At the r2SCAN+rVV10 level, BaCuBr5 [C2/c] shows an electron DOS mass mde of 2.3 mₑ, an effective density of states in the conduction band at 300 K of 8.5e+19 cm⁻³, a gap to the next-higher conduction band of 0.28 eV, an effective mass of holes of 0.89 mₑ, a valence band DOS mass of 1.2 mₑ and a 300 K effective density of valence-band states NV of 3.1e+19 cm⁻³.
According to r2SCAN+U, Li4CrSnO6 [C2] has a net magnetization of 0.17 μB per atom.
According to r²SCAN, Ca3P2S8 [P-3m1] has a cell volume per atom of 22.3 Å^3/atom.
At the HSE06 level, CoHfF6 [C2/m] shows a maximum magnitude of the atomic-sphere moment μ(Co) of 2.65 μ_B.
At the r²SCAN level, Ca5Au2 [C2/c] shows a VLT (10 nm film) of 46 %, a hyperbolic window width of 0.00 eV and a mean ε2 over 800–2500 nm (interband only, no Drude term) of 30.
At the r²SCAN level, Y2Ag5Zn12 [R-3m] shows an electric field gradient (EFG) Vzz at yttrium nuclei of 0.56 ×10²¹ V/m² and an electric field gradient asymmetry η at the yttrium nucleus of 0.00.
According to r2SCAN+rVV10, K2CeSbSe4 [P2/m] has an electron effective mass me* along the b direction of 0.18 mₑ, an electron mass in a direction 4° away from the perpendicular to the b–c plane of 0.62 mₑ and an electron effective mass along a direction 4° from [001] of 1.0 mₑ.
According to r²SCAN, Y6Cu2Zn [Immm] has a ΔHf of -0.17 eV per atom.
At the r²SCAN level, Au7GaGe2 [Cmmm] shows a volume-normalised absorption cross-section of a small spherical particle in water over 400–700 nm of 16 μm²/μm³ and a volume-normalised absorption cross-section of a small spherical particle in water over 700–1350 nm of 4.2 μm²/μm³.
At the r²SCAN level, Co2PdGa3 [P4/mmm] shows an average QTAIM atomic volume of Co of 12.1 Å3, an average QTAIM atomic volume of Pd of 16.4 Å3 and an average QTAIM atomic volume of Ga of 11.7 Å3.
According to r2SCAN+U, Sr3CaFe4O12 [Amm2] has an electric field gradient (EFG) Vzz at calcium nuclei of -1.08 ×10²¹ V/m², an electric field gradient asymmetry η at the calcium nucleus of 0.29, a magnitude of the Ca quadrupole coupling constant of 1.07 MHz, a highest NQR transition frequency for Ca of 0.227 MHz, an electric field gradient (EFG) Vzz at iron nuclei of 0.38 ×10²¹ V/m² and an electric field gradient asymmetry η at the iron nucleus of 0.68.
At the r²SCAN level, Sc6C2O3N [C2/m] shows a ρλ product along the least favorable axis of 25.0 ×10⁻¹⁶ Ω m².
At the r²SCAN level, Sc4Pt3Cu [Pm] shows a ΔHf of -1.07 eV per atom.
At the r²SCAN level, ZrTiSnO6 [P42nm] shows a hole eff. mass (ab plane) of 1.8 mₑ and a hole eff. mass (c direction) of 2.0 mₑ.
According to r²SCAN, RbNaOsF6 [P312] has a net magnetization of 0.22 μB per atom.
According to r2SCAN+rVV10, Cs2Hf(BO3)2 [R-3m] has an electric field gradient (EFG) Vzz at cesium nuclei of 5.78 ×10²¹ V/m², an electric field gradient asymmetry η at the cesium nucleus of 0.00, a magnitude of the Cs quadrupole coupling constant of 0.479 MHz, a highest NQR transition frequency for Cs of 0.103 MHz, an electric field gradient (EFG) Vzz at hafnium nuclei of 11.9 ×10²¹ V/m² and an electric field gradient asymmetry η at the hafnium nucleus of 0.00.